[RPBE ΔSCF on r2SCAN+rVV10 geometries] Mo(110) surface with a 1/2 ML (2×1) oxygen overlayer in threefold sites, surface Mo atom (bonded to 2 O and 10 Mo, and to N of the adsorbate; 1.1 Å below the adsorbate-free surface's top heavy atom) beside reacted imidazole (split into C3H3N2 (on Mo) and H (on Mo)), adsorbate coverage of 0.89 per nm² (remark: its lab check passed, but had no case like this; other products may be lower): Mo 3d5/2 BE (vs. EF, one-point calibration to experiment) = 228.34 eV, ΔBE(Mo 3d5/2) vs. the substrate peak = 0.45 eV
[PBEsol ΔSCF on r2SCAN+rVV10 geometries] bare Si(100), with buckled dimers (p(2×2)), Mo atom (in ClMoO2; bonded to 2 O and Cl, and to Si of the surface) of the adsorbed product of the step MoO2Cl2 → MoO2Cl* + Cl*, coverage 0.85 per nm² (remark: its lab check passed, but had no case like this; its calibration, in a metal, may not carry over; the product may have lower forms; less sure, as electrons probably drifted into a level that the hole pulls down; about the mean of a spin-split line; less sure for a transition metal in a compound): Mo 3d5/2 core-electron binding energy (CEBE) from the adsorbate-free substrate's vacuum level on a scale anchored to one measured line = 234.35 eV
[r2SCAN ΔSCF on r2SCAN+rVV10 geometries] (111) surface of TiN with a full NH overlayer where the next nitrogen layer would lie, Mo atom (in ClMoO2; bonded to 2 O and Cl, and to N of the surface) of the adsorbed product of the step N-H* + MoO2Cl2 → N-MoO2Cl* + HCl, adsorbate coverage of 1.08 per nm² (remark: its lab check passed, but had no case like this; an idealized termination; its calibration, in a metal, may not carry over; the product may have lower forms; less sure for a transition metal in a compound): Mo 3d5/2 BE (vs. EF, one-point calibration to experiment) = 230.54 eV
[RPBE ΔSCF on r2SCAN+rVV10 geometries] bare Ru(0001), Mo atom (in Cl3MoO; bonded to O and 3 Cl, and to 2 Ru of the surface) of the adsorbed product of the step MoOCl4 → MoOCl3* + Cl*, coverage 0.99 per nm² (remark: its lab check passed, but had no case like this; its calibration, in a metal, may not carry over; the product may have lower forms; less sure for a transition metal in a compound): Mo 3d5/2 BE (vs. EF, one-point calibration to experiment) = 228.67 eV
[HSE06 ΔSCF on r2SCAN+rVV10 geometries] α-cristobalite SiO2(101) with 4.9 single silanols per nm², Mo atom (in Cl3H2MoO2; bonded to 2 O and 3 Cl, and to O of the surface) of the adsorbed product of the step O-MoOCl3* + H2O → O-MoCl3(OH)2* (earlier: MoOCl4 binds at O-H and loses Cl as HCl), coverage 0.61 per nm² (remark: its lab check passed, but had no case like this; its calibration, in a metal, may not carry over; the product may have lower forms; less sure, as electrons probably drifted into a level that the hole pulls down; functionals disagree widely; less sure for a transition metal in a compound): Mo 3d5/2 core-electron binding energy (CEBE) from the adsorbate-free substrate's vacuum level on a scale anchored to one measured line = 240.51 eV
[PBEsol ΔSCF on r2SCAN+rVV10 geometries] pristine Co(0001), Mo atom (in MoO2; bonded to 2 O, and to 3 Co of the surface) of the adsorbed product of the step MoO2Cl* → MoO2* + Cl* (earlier: MoO2Cl2 dissociates at its bond to Cl), adsorbate coverage of 1.19 per nm² (remark: its lab check passed, but had no case like this; its calibration, in a metal, may not carry over; the product may have lower forms; less sure for a transition metal in a compound): Mo 3d5/2 BE (vs. EF, one-point calibration to experiment) = 228.45 eV
[HSE06 ΔSCF on r2SCAN+rVV10 geometries] hydroxylated (-111) surface of monoclinic HfO2 with 2.3 terminal and 2.3 bridging OH groups per nm², Mo atom (in Cl3MoO; bonded to O and 3 Cl, and to 2 O of the surface) of the adsorbed product of the step O-H* + MoOCl4 → O-MoOCl3* + HCl, adsorbate coverage of 0.76 per nm² (remark: its lab check passed, but had no case like this; its calibration, in a metal, may not carry over; the product may have lower forms; less sure, as electrons probably drifted into a level that the hole pulls down; functionals disagree widely; less sure for a transition metal in a compound): Mo 3d5/2 core-electron binding energy (CEBE) from the adsorbate-free substrate's vacuum level on a scale anchored to one measured line = 238.29 eV
[PBEsol ΔSCF on r2SCAN+rVV10 geometries] bare W(110), Mo atom (in Cl2Mo; bonded to 2 Cl, and to 4 W of the surface) of reacted MoCl5 (split into Cl2Mo (on W) and 3 × Cl (on W)), coverage 0.88 per nm² (remark: its lab check passed, but had no case like this; its calibration, in a metal, may not carry over; other products may be lower; less sure for a transition metal in a compound): Mo 3d5/2 BE (vs. EF, one-point calibration to experiment) = 227.55 eV